Simulation summary

crystal & space group & system & theory & result & lab value \\
\hline
hcp Zr(10$\bar{1}$0) surface & - & t$_{film}$ = 16.5 Å & RPBE & work function Φ 3.69 eV & Zr (P63/mmc): work function = 4.13 eV (thermionic emission) \\
MoTaSSe$_{3}$ & P3m1 & phosphorus-on-sulfur substitution, 1 out of 4 & GGA-PBE & DOS near E$_{F}$ (about ±0.4 eV) 0.372 states/eV per atom & - \\
Ga$_{2}$InAs$_{2}$Sb(11$\bar{2}$0) surface & P3m1 & t$_{film}$ = 4.3 Å & GGA-PBE & surface formation energy 0.29 J m-2 & - \\
WAg$_{4}$O$_{4}$(0 0 1) surface & I4/mmm & t$_{film}$ = 7.3 Å & HSE06@PBE & EA 4.72 eV & - \\
Pd$_{4}$Ni$_{3}$Co & R$\bar{3}$m & - & GGA-PBEsol & length of lattice vector a 5.310 Å; lattice constant c 12.54 Å & - \\
BPS$_{2}$O$_{2}$ & C2 & - & GGA-PBEsol & cell volume per atom 14.9 A^3/atom & - \\
H4SnN2F2 & C2/m & neutral Sn vacancy, 36-atom cell & rev-vdW-DF2 & total magnetic moment per cell 4.001 Bohr magnetons; maximum local spin moment 0.569 Bohr magnetons & - \\
AlMoB MAB phase(0 0 1) surface & - & t$_{film}$ = 6.2 Å & r²SCAN & DOS near E$_{F}$ (about ±0.2 eV) 0.656 states/eV per atom & - \\